DFT results

With r²SCAN shifted to the HSE06 gap, we obtain for triclinic K$_2$Cr$_2$O$_7$ an energy at which direct absorption first reaches 1 per micrometre of 4.28 eV, a computed absorption threshold measured from the band-gap energy of 0.02 eV, an energy at which direct absorption first reaches 10 per micrometre of 4.34 eV, a direct optical absorption coefficient α at λ = 589 nm of 0.00 per μm and a maximum theoretical PV efficiency for a 0.5-micrometer-thick absorber (direct absorption only) of 0.0 %.

Calculations on C$_{14}$H$_{22}$ (P2$_1$/c, #14) with r²SCAN+rVV10 shifted to the HSE06 gap yield an energy at which direct absorption first reaches 1 per micrometre of 5.46 eV, a computed absorption threshold measured from the band-gap energy of 0.07 eV, an energy at which direct absorption first reaches 10 per micrometre of 5.52 eV, a direct optical absorption coefficient α at λ = 589 nm of 0.00 per μm and a maximum theoretical PV efficiency for a 0.5-micrometer-thick absorber (direct absorption only) of 0.0 %.

Calculations on Rb$_2$K$_2$V$_2$O$_7$ (C2/m, #12) with r²SCAN shifted to the HSE06 gap yield an energy at which direct absorption first reaches 1 per micrometre of 5.10 eV, a computed absorption threshold measured from the band-gap energy of 0.03 eV, an energy at which direct absorption first reaches 10 per micrometre of 5.29 eV, a direct optical absorption coefficient α at λ = 589 nm of 0.00 per μm and a maximum theoretical PV efficiency for a 0.5-micrometer-thick absorber (direct absorption only) of 0.0 %.

With r²SCAN shifted to the HSE06 gap, we obtain for wadeite-type Rb$_2$SnSi$_3$O$_9$ an energy at which direct absorption first reaches 1 per micrometre of 7.08 eV, a computed absorption threshold measured from the band-gap energy of 1.14 eV, an energy at which direct absorption first reaches 10 per micrometre of 7.54 eV, a direct optical absorption coefficient α at λ = 589 nm of 0.00 per μm and a maximum theoretical PV efficiency for a 0.5-micrometer-thick absorber (direct absorption only) of 0.0 %.

Calculations on Sr$_2$Mn$_2$O$_5$ (Pbam, #55) with r²SCAN+U shifted to the HSE06 gap yield an energy at which direct absorption first reaches 1 per micrometre of 3.17 eV, a computed absorption threshold measured from the band-gap energy of 0.02 eV, an energy at which direct absorption first reaches 10 per micrometre of 3.45 eV, a direct optical absorption coefficient α at λ = 589 nm of 0.00 per μm and a maximum theoretical PV efficiency for a 0.5-micrometer-thick absorber (direct absorption only) of 3.0 %.

With r²SCAN+rVV10 shifted to the HSE06 gap, we obtain for K$_3$CuTe$_2$ (R-3c, #167) an energy at which direct absorption first reaches 1 per micrometre of 3.70 eV, a computed absorption threshold measured from the band-gap energy of 0.78 eV, an energy at which direct absorption first reaches 10 per micrometre of 3.86 eV, a direct optical absorption coefficient α at λ = 589 nm of 0.00 per μm and a maximum theoretical PV efficiency for a 0.5-micrometer-thick absorber (direct absorption only) of 0.8 %.

Calculations on RbLiBaCl$_4$ (P2$_1$/m, #11) with r²SCAN+rVV10 shifted to the HSE06 gap yield an energy at which direct absorption first reaches 1 per micrometre of 6.73 eV, a computed absorption threshold measured from the band-gap energy of 0.35 eV, an energy at which direct absorption first reaches 10 per micrometre of 7.40 eV, a direct optical absorption coefficient α at λ = 589 nm of 0.00 per μm and a maximum theoretical PV efficiency for a 0.5-micrometer-thick absorber (direct absorption only) of 0.0 %.

With r²SCAN shifted to the HSE06 gap, we obtain for Na2SnS2F2 (C2/m) an energy at which direct absorption first reaches 1 per micrometre of 3.50 eV, a computed absorption threshold measured from the band-gap energy of 0.79 eV, an energy at which direct absorption first reaches 10 per micrometre of 4.63 eV, a direct optical absorption coefficient α at λ = 589 nm of 0.00 per μm and a maximum theoretical PV efficiency for a 0.5-micrometer-thick absorber (direct absorption only) of 1.4 %.

With r²SCAN shifted to the HSE06 gap, we obtain for Ba3Y2F12 (P4/mbm) an energy at which direct absorption first reaches 1 per micrometre of 9.50 eV, a computed absorption threshold measured from the band-gap energy of 0.11 eV, an energy at which direct absorption first reaches 10 per micrometre of 9.93 eV, a direct optical absorption coefficient α at λ = 589 nm of 0.00 per μm and a maximum theoretical PV efficiency for a 0.5-micrometer-thick absorber (direct absorption only) of 0.0 %.

With r²SCAN+rVV10 shifted to the HSE06 gap, we obtain for Se$_2$O$_3$F$_2$ (P-1, #2) an energy at which direct absorption first reaches 1 per micrometre of 5.30 eV, a computed absorption threshold measured from the band-gap energy of 0.16 eV, an energy at which direct absorption first reaches 10 per micrometre of 5.32 eV, a direct optical absorption coefficient α at λ = 589 nm of 0.00 per μm and a maximum theoretical PV efficiency for a 0.5-micrometer-thick absorber (direct absorption only) of 0.0 %.

Calculations on Cs$_3$AsO$_3$S (P2$_1$/m, #11) with r²SCAN+rVV10 shifted to the HSE06 gap yield an energy at which direct absorption first reaches 1 per micrometre of 5.23 eV, a computed absorption threshold measured from the band-gap energy of 0.35 eV, an energy at which direct absorption first reaches 10 per micrometre of 5.82 eV, a direct optical absorption coefficient α at λ = 589 nm of 0.00 per μm and a maximum theoretical PV efficiency for a 0.5-micrometer-thick absorber (direct absorption only) of 0.0 %.

Calculations on NaMgPuCl$_6$ (P-31c, #163) with r²SCAN+rVV10 shifted to the HSE06 gap yield an energy at which direct absorption first reaches 1 per micrometre of 5.86 eV, a computed absorption threshold measured from the band-gap energy of 2.22 eV, an energy at which direct absorption first reaches 10 per micrometre of 6.14 eV, a direct optical absorption coefficient α at λ = 589 nm of 0.00 per μm and a maximum theoretical PV efficiency for a 0.5-micrometer-thick absorber (direct absorption only) of 0.1 %.

Calculations on C$_6$H$_{14}$F$_2$MoN$_2$O$_4$ (C2/c, #15) with r²SCAN+rVV10 shifted to the HSE06 gap yield an energy at which direct absorption first reaches 1 per micrometre of 4.39 eV, a computed absorption threshold measured from the band-gap energy of 0.03 eV, an energy at which direct absorption first reaches 10 per micrometre of 4.74 eV, a direct optical absorption coefficient α at λ = 589 nm of 0.00 per μm and a maximum theoretical PV efficiency for a 0.5-micrometer-thick absorber (direct absorption only) of 0.0 %.

Calculations on Sr(O$_2$)Br$_2$ (C2/m, #12) with r²SCAN+rVV10 shifted to the HSE06 gap yield an energy at which direct absorption first reaches 1 per micrometre of 4.70 eV, a computed absorption threshold measured from the band-gap energy of 0.01 eV, an energy at which direct absorption first reaches 10 per micrometre of 7.60 eV, a direct optical absorption coefficient α at λ = 589 nm of 0.00 per μm and a maximum theoretical PV efficiency for a 0.5-micrometer-thick absorber (direct absorption only) of 0.0 %.

Calculations on Sr(SeH)I (P6$_3$mc, #186) with r²SCAN+rVV10 shifted to the HSE06 gap yield an energy at which direct absorption first reaches 1 per micrometre of 4.65 eV, a computed absorption threshold measured from the band-gap energy of 0.28 eV, an energy at which direct absorption first reaches 10 per micrometre of 5.35 eV, a direct optical absorption coefficient α at λ = 589 nm of 0.00 per μm and a maximum theoretical PV efficiency for a 0.5-micrometer-thick absorber (direct absorption only) of 0.0 %.

With r²SCAN shifted to the HSE06 gap with spin–orbit coupling, we obtain for Aurivillius-phase BaBi$_2$Ta$_2$O$_9$ (I4/mmm, #139) an energy at which direct absorption first reaches 1 per micrometre of 3.61 eV, a computed absorption threshold measured from the band-gap energy of 0.53 eV, an energy at which direct absorption first reaches 10 per micrometre of 4.25 eV, a direct optical absorption coefficient α at λ = 589 nm of 0.00 per μm and a maximum theoretical PV efficiency for a 0.5-micrometer-thick absorber (direct absorption only) of 0.9 %.

Calculations on LiCrPO$_4$ (P2$_1$/m, #11) with r²SCAN+U shifted to the HSE06 gap yield an energy at which direct absorption first reaches 1 per micrometre of 4.30 eV, a computed absorption threshold measured from the band-gap energy of 0.07 eV, an energy at which direct absorption first reaches 10 per micrometre of 4.40 eV, a direct optical absorption coefficient α at λ = 589 nm of 0.00 per μm and a maximum theoretical PV efficiency for a 0.5-micrometer-thick absorber (direct absorption only) of 0.0 %.

Calculations on BaMn(CO3)F2 (P63/m) with r²SCAN+U shifted to the HSE06 gap yield an energy at which direct absorption first reaches 1 per micrometre of 5.83 eV, a computed absorption threshold measured from the band-gap energy of 0.13 eV, an energy at which direct absorption first reaches 10 per micrometre of 7.34 eV, a direct optical absorption coefficient α at λ = 589 nm of 0.00 per μm and a maximum theoretical PV efficiency for a 0.5-micrometer-thick absorber (direct absorption only) of 0.0 %.

With r²SCAN shifted to the HSE06 gap, we obtain for Rb$_2$TiCl$_2$F$_4$ (C2/m, #12) an energy at which direct absorption first reaches 1 per micrometre of 4.95 eV, a computed absorption threshold measured from the band-gap energy of 0.04 eV, an energy at which direct absorption first reaches 10 per micrometre of 4.99 eV, a direct optical absorption coefficient α at λ = 589 nm of 0.00 per μm and a maximum theoretical PV efficiency for a 0.5-micrometer-thick absorber (direct absorption only) of 0.0 %.

Calculations on NaCo₂AlF₈ (P2/m, #10) with r²SCAN+U shifted to the HSE06 gap yield an energy at which direct absorption first reaches 1 per micrometre of 5.27 eV, a computed absorption threshold measured from the band-gap energy of 0.06 eV, an energy at which direct absorption first reaches 10 per micrometre of 7.46 eV, a direct optical absorption coefficient α at λ = 589 nm of 0.00 per μm and a maximum theoretical PV efficiency for a 0.5-micrometer-thick absorber (direct absorption only) of 0.0 %.

With r²SCAN shifted to the HSE06 gap, we obtain for YScW$_2$N$_6$ (C2/c, #15) an energy at which direct absorption first reaches 1 per micrometre of 3.06 eV, a computed absorption threshold measured from the band-gap energy of 0.10 eV, an energy at which direct absorption first reaches 10 per micrometre of 3.34 eV, a direct optical absorption coefficient α at λ = 589 nm of 0.00 per μm and a maximum theoretical PV efficiency for a 0.5-micrometer-thick absorber (direct absorption only) of 3.7 %.

With r²SCAN+rVV10 shifted to the HSE06 gap, we obtain for KNa$_2$BiCl$_6$ (R3, #146) an energy at which direct absorption first reaches 1 per micrometre of 5.13 eV, a computed absorption threshold measured from the band-gap energy of 0.05 eV, an energy at which direct absorption first reaches 10 per micrometre of 5.26 eV, a direct optical absorption coefficient α at λ = 589 nm of 0.00 per μm and a maximum theoretical PV efficiency for a 0.5-micrometer-thick absorber (direct absorption only) of 0.0 %.

Calculations on C$_{17}$H$_{19}$MnO$_2$ (P-1, #2) with r²SCAN+rVV10 shifted to the HSE06 gap yield an energy at which direct absorption first reaches 1 per micrometre of 4.14 eV, a computed absorption threshold measured from the band-gap energy of 0.05 eV, an energy at which direct absorption first reaches 10 per micrometre of 4.61 eV, a direct optical absorption coefficient α at λ = 589 nm of 0.00 per μm and a maximum theoretical PV efficiency for a 0.5-micrometer-thick absorber (direct absorption only) of 0.0 %.

Calculations on Tl$_2$PbBr$_2$F$_2$ (I4/mmm, #139) with r²SCAN shifted to the HSE06 gap with spin–orbit coupling yield an energy at which direct absorption first reaches 1 per micrometre of 3.11 eV, a computed absorption threshold measured from the band-gap energy of 0.07 eV, an energy at which direct absorption first reaches 10 per micrometre of 3.62 eV, a direct optical absorption coefficient α at λ = 589 nm of 0.00 per μm and a maximum theoretical PV efficiency for a 0.5-micrometer-thick absorber (direct absorption only) of 3.3 %.

Calculations on SrCaNp$_2$O$_8$ (P2/c, #13) with r²SCAN shifted to the HSE06 gap yield an energy at which direct absorption first reaches 1 per micrometre of 3.07 eV, a computed absorption threshold measured from the band-gap energy of 0.04 eV, an energy at which direct absorption first reaches 10 per micrometre of 3.17 eV, a direct optical absorption coefficient α at λ = 589 nm of 0.00 per μm and a maximum theoretical PV efficiency for a 0.5-micrometer-thick absorber (direct absorption only) of 3.6 %.

Calculations on NaPrFeH$_6$ (P3m1, #156) with r²SCAN shifted to the HSE06 gap (remark: 4f levels left out) yield an energy at which direct absorption first reaches 1 per micrometre of 3.31 eV, a computed absorption threshold measured from the band-gap energy of 0.35 eV, an energy at which direct absorption first reaches 10 per micrometre of 3.76 eV, a direct optical absorption coefficient α at λ = 589 nm of 0.00 per μm and a maximum theoretical PV efficiency for a 0.5-micrometer-thick absorber (direct absorption only) of 2.3 %.

With r²SCAN+rVV10 shifted to the HSE06 gap, we obtain for LuSAt (Pmmn) an energy at which direct absorption first reaches 1 per micrometre of 3.30 eV, a computed absorption threshold measured from the band-gap energy of 0.32 eV, an energy at which direct absorption first reaches 10 per micrometre of 3.61 eV, a direct optical absorption coefficient α at λ = 589 nm of 0.00 per μm and a maximum theoretical PV efficiency for a 0.5-micrometer-thick absorber (direct absorption only) of 2.4 %.

With r²SCAN+rVV10 shifted to the HSE06 gap, we obtain for Cs$_3$TiCl$_7$ (P4/mbm, #127) an energy at which direct absorption first reaches 1 per micrometre of 3.13 eV, a computed absorption threshold measured from the band-gap energy of 0.06 eV, an energy at which direct absorption first reaches 10 per micrometre of 3.84 eV, a direct optical absorption coefficient α at λ = 589 nm of 0.00 per μm and a maximum theoretical PV efficiency for a 0.5-micrometer-thick absorber (direct absorption only) of 2.7 %.

Calculations on LiH$_2$C$_5$O$_4$ (P-1, #2) with r²SCAN shifted to the HSE06 gap yield an energy at which direct absorption first reaches 1 per micrometre of 4.31 eV, a computed absorption threshold measured from the band-gap energy of 0.07 eV, an energy at which direct absorption first reaches 10 per micrometre of 4.32 eV, a direct optical absorption coefficient α at λ = 589 nm of 0.00 per μm and a maximum theoretical PV efficiency for a 0.5-micrometer-thick absorber (direct absorption only) of 0.0 %.

With r²SCAN shifted to the HSE06 gap, we obtain for Na$_2$PrDyO$_4$ (I-4m2, #119) (remark: 4f levels left out) an energy at which direct absorption first reaches 1 per micrometre of 5.30 eV, a computed absorption threshold measured from the band-gap energy of 0.16 eV, an energy at which direct absorption first reaches 10 per micrometre of 6.07 eV, a direct optical absorption coefficient α at λ = 589 nm of 0.00 per μm and a maximum theoretical PV efficiency for a 0.5-micrometer-thick absorber (direct absorption only) of 0.0 %.

Calculations on La$_2$MgNiO$_6$ (C2/m, #12) with r²SCAN+U shifted to the HSE06 gap yield an energy at which direct absorption first reaches 1 per micrometre of 3.06 eV, a computed absorption threshold measured from the band-gap energy of 0.39 eV, an energy at which direct absorption first reaches 10 per micrometre of 3.41 eV, a direct optical absorption coefficient α at λ = 589 nm of 0.00 per μm and a maximum theoretical PV efficiency for a 0.5-micrometer-thick absorber (direct absorption only) of 3.4 %.

Calculations on K$_3$ScIn$_2$O$_6$ (C2/m, #12) with r²SCAN shifted to the HSE06 gap yield an energy at which direct absorption first reaches 1 per micrometre of 4.58 eV, a computed absorption threshold measured from the band-gap energy of 0.35 eV, an energy at which direct absorption first reaches 10 per micrometre of 5.09 eV, a direct optical absorption coefficient α at λ = 589 nm of 0.00 per μm and a maximum theoretical PV efficiency for a 0.5-micrometer-thick absorber (direct absorption only) of 0.0 %.